| Crystal | Case | Theory | Remark | ⁷¹Ga quadrupolar coupling constant C_Q [MHz] |
|---|---|---|---|---|
| non-crystalline InGaZnO4 formed by cooling at 270 kelvin per picosecond | Ga atom (bonded to 4 O; 2.78 Å from the defect) at interstitial H (charge -1; as H on metal; nearest metals Ga at 1.6 Å, Ga at 2.2 Å, In at 2.2 Å, Ga at 2.8 Å and Zn at 3.0 Å) | HSE06 on r²SCAN geometries | such values missed their lab check; a learned potential made the glass; usually not the lowest form at this charge; the sign means little, as η is near 1 | -14.7 |